| Crystal | Space group | System | Theory | Shortest Cl-Al distance [Å] | Shortest Cl-Ti distance [Å] | Shortest Cl-N distance [Å] |
|---|---|---|---|---|---|---|
| tetragonal AlTiN2 | I4_1/amd | Cl at an interstitial site, other low-lying configuration, Cl substitutes for a kicked-out N, surrounded by 3 Al, 3 Ti, 5 N, distorted N sublattice, 0.10 Å off nearest ideal N site | r²SCAN | 2.28 | 2.29 | 2.74 |